Computed values

Task: estimate the r2SCAN with spin–orbit coupling result for mobile electrons in cubic boron arsenide in F-43m.
Answer: thermoelectric power (TEP) at 600 K with doping of 1e+18 per cubic centimetre -607 uV/K, thermoelectric power (TEP) at 600 K with doping of 1e+19 per cubic centimetre -409 uV/K, thermoelectric power (TEP) at 600 K with doping of 1e+20 per cubic centimetre -219 uV/K and thermoelectric power (TEP) at 600 K with doping of 1e+21 per cubic centimetre -77 uV/K

Q: What does HSE06 give for p-type conduction in GaCdNd in P-62m?
A: The thermoelectric power (TEP) at 600 K with doping of 1e+18 per cubic centimetre is -23 uV/K, the thermoelectric power (TEP) at 600 K with doping of 1e+19 per cubic centimetre is -23 uV/K, the thermoelectric power (TEP) at 600 K with doping of 1e+20 per cubic centimetre is -22 uV/K and the thermoelectric power (TEP) at 600 K with doping of 1e+21 per cubic centimetre is 32 uV/K.

Q: What does HSE06 with spin–orbit coupling give for mobile electrons in InScF6 in R-3?
A: The thermoelectric power (TEP) at 600 K with doping of 1e+18 per cubic centimetre is -535 uV/K, the thermoelectric power (TEP) at 600 K with doping of 1e+19 per cubic centimetre is -338 uV/K, the thermoelectric power (TEP) at 600 K with doping of 1e+20 per cubic centimetre is -157 uV/K and the thermoelectric power (TEP) at 600 K with doping of 1e+21 per cubic centimetre is -67 uV/K.

Task: estimate the r2SCAN with spin–orbit coupling result for electrons in TiRhAs in F-43m (remark: The undoped crystal's own electrons and holes change the coefficient by 10 μV/K or more up to 10¹⁸ per cm³ at 900 K, and the second set's often at heavier doping and lower temperature too. Those values hang on the gap, and on giving electrons and holes the same relaxation time. r2SCAN usually makes a gap too narrow. HSE06 gives these bands a gap of 1.59 eV).
Answer: thermoelectric power (TEP) at 600 K with doping of 1e+18 per cubic centimetre -655 uV/K, thermoelectric power (TEP) at 600 K with doping of 1e+19 per cubic centimetre -458 uV/K, thermoelectric power (TEP) at 600 K with doping of 1e+20 per cubic centimetre -269 uV/K and thermoelectric power (TEP) at 600 K with doping of 1e+21 per cubic centimetre -138 uV/K

Q: What does HSE06 with spin–orbit coupling give for electrons in LiMo2O5(AsO4) in Pmmn?
A: The thermoelectric power (TEP) at 600 K with doping of 1e+18 per cubic centimetre is -734 uV/K, the thermoelectric power (TEP) at 600 K with doping of 1e+19 per cubic centimetre is -536 uV/K, the thermoelectric power (TEP) at 600 K with doping of 1e+20 per cubic centimetre is -338 uV/K and the thermoelectric power (TEP) at 600 K with doping of 1e+21 per cubic centimetre is -146 uV/K.

Task: estimate the r2SCAN with spin–orbit coupling result for p-type conduction in PtRb2Te2 in Immm (remark: The undoped crystal's own electrons and holes change the coefficient by 10 μV/K or more up to 10¹⁹ per cm³ at 900 K, and the second set's often at heavier doping and lower temperature too. Those values hang on the gap, and on giving electrons and holes the same relaxation time. r2SCAN usually makes a gap too narrow. HSE06 gives these bands a gap of 1.57 eV).
Answer: thermoelectric power (TEP) at 600 K with doping of 1e+18 per cubic centimetre 776 uV/K, thermoelectric power (TEP) at 600 K with doping of 1e+19 per cubic centimetre 578 uV/K, thermoelectric power (TEP) at 600 K with doping of 1e+20 per cubic centimetre 379 uV/K and thermoelectric power (TEP) at 600 K with doping of 1e+21 per cubic centimetre 182 uV/K

Q: What does HSE06 with spin–orbit coupling give for mobile electrons in monazite-type calcium selenate?
A: The thermoelectric power (TEP) at 600 K with doping of 1e+18 per cubic centimetre is -501 uV/K, the thermoelectric power (TEP) at 600 K with doping of 1e+19 per cubic centimetre is -305 uV/K and the thermoelectric power (TEP) at 600 K with doping of 1e+20 per cubic centimetre is -130 uV/K.

Q: What does HSE06 with spin–orbit coupling give for mobile electrons in NbYCa2O6 in P21/c?
A: The thermoelectric power (TEP) at 600 K with doping of 1e+18 per cubic centimetre is -686 uV/K, the thermoelectric power (TEP) at 600 K with doping of 1e+19 per cubic centimetre is -489 uV/K, the thermoelectric power (TEP) at 600 K with doping of 1e+20 per cubic centimetre is -304 uV/K and the thermoelectric power (TEP) at 600 K with doping of 1e+21 per cubic centimetre is -155 uV/K.

Q: What does r2SCAN with spin–orbit coupling give for mobile electrons in SnHgCu2Se2S2 in Fmm2 (remark: The undoped crystal's own electrons and holes change the coefficient by 10 μV/K or more up to 10¹⁸ per cm³ at 300 K, up to 10¹⁹ at 600 K and up to 10¹⁹ at 900 K, and the second set's often at heavier doping and lower temperature too. Those values hang on the gap, and on giving electrons and holes the same relaxation time. r2SCAN usually makes a gap too narrow. HSE06 gives these bands a gap of 0.54 eV)?
A: The thermoelectric power (TEP) at 600 K with doping of 1e+18 per cubic centimetre is -68 uV/K, the thermoelectric power (TEP) at 600 K with doping of 1e+19 per cubic centimetre is -99 uV/K and the thermoelectric power (TEP) at 600 K with doping of 1e+20 per cubic centimetre is -90 uV/K.

Task: estimate the HSE06 with spin–orbit coupling result for mobile electrons in SeS2 (selenium disulfide) in C2.
Answer: thermoelectric power (TEP) at 600 K with doping of 1e+18 per cubic centimetre -644 uV/K, thermoelectric power (TEP) at 600 K with doping of 1e+19 per cubic centimetre -447 uV/K, thermoelectric power (TEP) at 600 K with doping of 1e+20 per cubic centimetre -266 uV/K and thermoelectric power (TEP) at 600 K with doping of 1e+21 per cubic centimetre -142 uV/K

Q: What does r2SCAN with spin–orbit coupling give for mobile electrons in La2Be2O5 (lanthanum beryllate) in C2/c?
A: The thermoelectric power (TEP) at 600 K with doping of 1e+18 per cubic centimetre is -741 uV/K, the thermoelectric power (TEP) at 600 K with doping of 1e+19 per cubic centimetre is -543 uV/K, the thermoelectric power (TEP) at 600 K with doping of 1e+20 per cubic centimetre is -345 uV/K and the thermoelectric power (TEP) at 600 K with doping of 1e+21 per cubic centimetre is -151 uV/K.

Q: What does r2SCAN with spin–orbit coupling give for mobile electrons in HgCu2GeTeS3 in Cm (remark: The undoped crystal's own electrons and holes change the coefficient by 10 μV/K or more up to 10¹⁹ per cm³ at 600 K and up to 10¹⁹ at 900 K, and the second set's often at heavier doping and lower temperature too. Those values hang on the gap, and on giving electrons and holes the same relaxation time. r2SCAN usually makes a gap too narrow. HSE06 gives these bands a gap of 0.80 eV)?
A: The thermoelectric power (TEP) at 600 K with doping of 1e+18 per cubic centimetre is -151 uV/K, the thermoelectric power (TEP) at 600 K with doping of 1e+19 per cubic centimetre is -175 uV/K and the thermoelectric power (TEP) at 600 K with doping of 1e+20 per cubic centimetre is -90 uV/K.

Task: estimate the r2SCAN with spin–orbit coupling result for p-type conduction in NbInSr2O6 in P21/c.
Answer: thermoelectric power (TEP) at 600 K with doping of 1e+18 per cubic centimetre 826 uV/K, thermoelectric power (TEP) at 600 K with doping of 1e+19 per cubic centimetre 628 uV/K, thermoelectric power (TEP) at 600 K with doping of 1e+20 per cubic centimetre 430 uV/K and thermoelectric power (TEP) at 600 K with doping of 1e+21 per cubic centimetre 236 uV/K

Q: What does r2SCAN with spin–orbit coupling give for p-type conduction in Ba3GeO4 in Pmn21?
A: The thermoelectric power (TEP) at 600 K with doping of 1e+18 per cubic centimetre is 683 uV/K, the thermoelectric power (TEP) at 600 K with doping of 1e+19 per cubic centimetre is 485 uV/K, the thermoelectric power (TEP) at 600 K with doping of 1e+20 per cubic centimetre is 292 uV/K and the thermoelectric power (TEP) at 600 K with doping of 1e+21 per cubic centimetre is 134 uV/K.

Q: What does HSE06 with spin–orbit coupling give for holes in ZnTiF6 in R-3?
A: The thermoelectric power (TEP) at 600 K with doping of 1e+18 per cubic centimetre is 848 uV/K, the thermoelectric power (TEP) at 600 K with doping of 1e+19 per cubic centimetre is 650 uV/K, the thermoelectric power (TEP) at 600 K with doping of 1e+20 per cubic centimetre is 452 uV/K and the thermoelectric power (TEP) at 600 K with doping of 1e+21 per cubic centimetre is 256 uV/K.

Task: estimate the r2SCAN with spin–orbit coupling result for electrons in Ag2BiScS4 in P2/m (remark: The undoped crystal's own electrons and holes change the coefficient by 10 μV/K or more up to 10¹⁸ per cm³ at 900 K, and the second set's often at heavier doping and lower temperature too. Those values hang on the gap, and on giving electrons and holes the same relaxation time. r2SCAN usually makes a gap too narrow. HSE06 gives these bands a gap of 1.15 eV).
Answer: thermoelectric power (TEP) at 600 K with doping of 1e+18 per cubic centimetre -629 uV/K, thermoelectric power (TEP) at 600 K with doping of 1e+19 per cubic centimetre -433 uV/K, thermoelectric power (TEP) at 600 K with doping of 1e+20 per cubic centimetre -253 uV/K and thermoelectric power (TEP) at 600 K with doping of 1e+21 per cubic centimetre -106 uV/K